Q: What does r2SCAN give for orthorhombic Y$_{3}$ScPd$_{8}$Cu$_{4}$ (space group Immm, no. 71)?
A: The heat of formation is -0.6 eV atom⁻¹.

Q: What does rev-vdW-DF2 give for an isolated sheet of hexagonal TiSe$_{2}$ (space group P6$_{3}$/mmc, no. 194) (1-layer slab)?
A: The heat of formation is -1.1 eV atom⁻¹.